DFT results

| crystal | symmetry | case | functional | result |
|---|---|---|---|---|
| Au₂SiY₃ | P4/mmm, No. 123 | - | PBEsol | lowest optical phonon frequency at Γ (imaginary shown as negative) 37.86 cm-1 |
| CaCoCu₂ | R3m, No. 160 | - | HSE06 | D(E) averaged from about 0.2 eV below to about 0.2 eV above EF 0.360 states/eV per atom; DOS spin polarization near EF -8.74 %; maximum spin magnetic moment on a single atom 1.975 Bohr magnetons |
| Be₄CdS₂Se₃ | Imm2, No. 44 | -3% uniaxial strain along [010] | CAM-B3LYP | theoretical E_gap 5.76 eV |
| AgAl₂Ti | P4mm, No. 99 | - | r2SCAN | ΔHf -0.11 eV per atom |